We ran PET-OMAD-S (machine-learned potential) on a neutral Pt vacancy (site 1 of 7) in Pt11Al5 (P2/m) (32-atom cell, Pt-rich) and found that its defect formation enthalpy ΔH$_{f}$ is 1.74 eV.

We ran PBEsol on the point defect Mn$_{\mathrm{Sb}}^{0}$ (4-fold site) in YbMnSb$_{2}$ (P4/nmm) (32-atom simulation cell, with respect to the elemental phases) (remark: doubtful) and found that its defect formation enthalpy ΔH$_{f}$ is 2.80 eV.

When a neutral Al-on-Mo antisite in Mo2AlN (P63/mmc) (32-atom cell, from the pure elements) is calculated with PBEsol, the defect formation enthalpy ΔH$_{f}$ is -0.53 eV.

We ran LDA on the point defect V$_{\mathrm{O}}^{0}$ (1-fold site) in natisite-type Na$_{2}$TiGeO$_{5}$ (36-atom simulation cell, with respect to the elemental phases) (remark: doubtful: it includes the strain energy of another functional's geometry) and found that its defect formation enthalpy ΔH$_{f}$ is 6.20 eV.

We ran r2SCAN on the point defect Mg$_{\mathrm{Hf}}^{0}$ in Mg$_{3}$Hf$_{2}$TiN$_{6}$ (C2/m) (36-atom simulation cell, with respect to the elemental phases) (remark: doubtful) and found that its defect formation enthalpy ΔH$_{f}$ is 5.13 eV.

When a neutral Si vacancy (site 5 of 6) in SnSi3 (P1) (32-atom cell, Si-rich) is calculated with HSE06 (remark: doubtful: it includes the strain energy of another functional's geometry), the defect formation enthalpy ΔH$_{f}$ is 2.89 eV.

We ran r2SCAN+rVV10 on a neutral Cd-on-Pb antisite (site 3 of 3) in Pb3CdSn2Se6 (P1) (24-atom cell, from the pure elements) and found that its defect formation enthalpy ΔH$_{f}$ is 0.20 eV.

We ran optPBE-vdW on the point defect Zr$_{\mathrm{Ta}}^{0}$ in Zr$_{2}$TaRh (P4/mmm) (32-atom simulation cell, with respect to the elemental phases) (remark: doubtful: it includes the strain energy of another functional's geometry) and found that its defect formation enthalpy ΔH$_{f}$ is 0.04 eV.

When the point defect Mo$_{\mathrm{i}}^{0}$ in Zr$_{4}$MoIn$_{3}$ (P4/mmm) (32-atom simulation cell, with respect to the elemental phases) is calculated with r2SCAN+SOC, the defect formation enthalpy ΔH$_{f}$ is 2.82 eV.

When the point defect V$_{\mathrm{Ni}}^{0}$ in Pt$_{2}$Ni$_{2}$Cu$_{2}$Al$_{9}$ (P-3m1) (45-atom simulation cell, with respect to the elemental phases) is calculated with r2SCAN, the defect formation enthalpy ΔH$_{f}$ is 2.34 eV.

When the point defect O$_{\mathrm{i}}^{0}$ in Mg$_{2}$Rh (Cmcm) (36-atom simulation cell, Mg-rich chemical potentials) is calculated with HSE06 (remark: doubtful: it includes the strain energy of another functional's geometry), the defect formation enthalpy ΔH$_{f}$ is -2.60 eV.

We ran rev-vdW-DF2 on a neutral Sn interstitial in Li2SnGeS4 (Cm) (32-atom cell, from the pure elements) (remark: doubtful: it includes the strain energy of another functional's geometry) and found that its defect formation enthalpy ΔH$_{f}$ is 2.29 eV.

When a neutral Cl interstitial in NaMnCl3 (R-3) (30-atom cell, from the pure elements) is calculated with LDA (remark: doubtful: it includes the strain energy of another functional's geometry), the defect formation enthalpy ΔH$_{f}$ is -0.53 eV.

When the point defect O$_{\mathrm{i}}^{0}$ in V$_{5}$P$_{3}$N (P6$_{3}$/mcm) (36-atom simulation cell, with respect to the elemental phases) is calculated with HSE06 (remark: doubtful: it includes the strain energy of another functional's geometry), the defect formation enthalpy ΔH$_{f}$ is 2.12 eV.

We ran r2SCAN on the point defect Cu$_{\mathrm{Ga}}^{0}$ in AuCu$_{5}$Ga$_{2}$ (I4/mmm) (32-atom simulation cell, with respect to the elemental phases) and found that its defect formation enthalpy ΔH$_{f}$ is 0.26 eV.

We ran AM05 on the point defect Xe$_{\mathrm{i}}^{0}$ in CsCaN$_{3}$O$_{6}$ (R3) (44-atom simulation cell, with respect to the elemental phases) (remark: doubtful: it includes the strain energy of another functional's geometry) and found that its defect formation enthalpy ΔH$_{f}$ is 2.87 eV.

When a neutral Y vacancy in Y2MnNiO6 (C2/m) (40-atom cell, from the pure elements) is calculated with r2SCAN+rVV10, the defect formation enthalpy ΔH$_{f}$ is 11.32 eV.

We ran SevenNet-0 (machine-learned potential) on a neutral O vacancy (4-fold site) in LiNb2O4 (Pnnm) (28-atom cell, from the pure elements) and found that its defect formation enthalpy ΔH$_{f}$ is 4.52 eV.

When the point defect V$_{\mathrm{Ga}}^{0}$ in orthorhombic Ga$_{2}$Se$_{3}$ (45-atom simulation cell, Se-rich chemical potentials) is calculated with r2SCAN+D3(BJ)-ATM (remark: doubtful: it includes the strain energy of another functional's geometry), the defect formation enthalpy ΔH$_{f}$ is 1.96 eV.

We ran r2SCAN+rVV10 on a neutral Pt-on-Ni antisite in Fe2Co2PtNi (P3m1) (36-atom cell, from the pure elements) and found that its defect formation enthalpy ΔH$_{f}$ is -0.01 eV.

We ran PBEsol on the point defect Ni$_{\mathrm{Si}}^{0}$ (9-fold site) in Hf$_{2}$ZrNi$_{4}$Si$_{4}$ (C2/m) (33-atom simulation cell, with respect to the elemental phases) and found that its defect formation enthalpy ΔH$_{f}$ is 1.79 eV.

When the point defect V$_{\mathrm{La}}^{0}$ in La$_{2}$ZnCrO$_{6}$ (R-3) (40-atom simulation cell, with respect to the elemental phases) is calculated with mBEEF (remark: doubtful: it includes the strain energy of another functional's geometry), the defect formation enthalpy ΔH$_{f}$ is 9.90 eV.

When a neutral S vacancy in La3SeS2 (P-3m1) (24-atom cell, from the pure elements) is calculated with PET-MAD-S 1.6 (machine-learned potential), the defect formation enthalpy ΔH$_{f}$ is 5.28 eV.

When a neutral Co-on-Pd antisite in Zr4CoPd (P4/mcc) (24-atom cell, from the pure elements) is calculated with PBEsol, the defect formation enthalpy ΔH$_{f}$ is 0.87 eV.